Calculated properties

MgZnHf4N6I2 in I4/mmm; r²SCAN; E_mix (ref. MgHf2N3I and ZnHf2N3I, both P4/mmm) -0.289 meV/atom